formula & case & functional & remark & potential energy of interaction with the atoms 0.8 Å apart [eV] & potential energy of interaction with the atoms 0.9 Å apart [eV] & potential energy of interaction with the atoms 1 Å apart [eV] & potential energy of interaction with the atoms 1.1 Å apart [eV] & potential energy of interaction with the atoms 1.2 Å apart [eV] \\
\hline
two-atom system of uncharged Ni and Sr in free space & zero of energy at infinitely separated atoms, lowest electronic state obtained & scalar-relativistic MP2 & not checked against measurements & 300.5 & 173.5 & 103.4 & 62.32 & 37.11 \\